Computed values

rev-vdW-DF2 gives an ordered monolayer of the silanetriol C10H7F17O3Si (O-H* + R-Si(OH)3 → O-Si(OH)2R* + H2O, R = 1H,1H,2H,2H-perfluorodecyl) on Si(111), with one OH on each top Si atom (3.13 molecules per nm², 2 per cell) (remark: not checked against measurements; the silanes aren't cross-linked) a reaction energy per molecule relative to the uncoated surface and gas-phase molecules (negative = favorable) of -1.67 eV and an area-normalised energy of reaction between the uncoated substrate and the vapour (negative when exothermic) of -5.2 eV/nm².
r2SCAN on HSE06 geometries gives a Mg(B) center in h-BN [P63/mmc] (at the measured lattice, charge 0, spin 1/2, about C1 symmetry, nucleus: B with 3 N at 1.42 to 1.45 Å, 1.42 Å from the atom with the most spin) (remark: in a test radical the isotropic part was over 25% off the all-electron value) an a_iso(¹¹B) of -17.1 MHz and a ¹¹B anisotropic hyperfine constant b (A∥ = a + 2b) of 3.99 MHz.
r2SCAN gives the recoil ejection of Cu from the surface of (111) surface of copper, initially bare, with 1.5 hydrogen atoms added per square nanometer (kick along the outward normal to the Cu atom, which has 9 Cu-Cu and 1 Cu-H bonds to the surface and lies 0.96 Å below the highest atom, 0.66 nm² cell at 0 K) a mean length of its Cu-Cu bonds to the surface before the kick of 2.53 Å, a Cu–H internuclear separation for the bond holding it to the surface before the recoil is applied of 1.74 Å, a QTAIM charge of the kicked Cu atom prior to the kick of 0.07 e, a mean partial charge from Bader analysis on the copper attached to it before momentum transfer of 0.01 e and a mean partial charge from Bader analysis on the hydrogen attached to it before momentum transfer of -0.27 e.
ωB97M-V/SMD//B3LYP-D4 gives the splitting of the silicon model compound SiF3-Si(OH)3 at the Si-Si bond by HF in water (3 further explicit waters, etchant at 1 mol/L, associative path) (remark: this method missed its lab check) a Gibbs free energy of the reactant complex relative to the separated reactants at 25 °C of 20.1 kJ mol⁻¹, a Gibbs energy of the first transition state relative to the separated reactants (Si-F forms, Si-O forms and H transfer, 25 °C) of 44.9 kJ/mol, a free energy of intermediate 1 (adduct) at 25 °C with respect to the separated reactants of 18.2 kJ mol⁻¹, a G(TS2) − G(separated reactants) for Si–Si cleavage with H transfer at 25 °C of 76.7 kJ mol⁻¹, a second-intermediate free energy referenced to the free reactants (bond broken, entering group bonded to the centre, 25 °C) of 59.8 kJ mol⁻¹ and a Gibbs energy ΔG of the post-reactive complex relative to the reactants at infinite separation (25 °C) of -125.5 kJ mol⁻¹.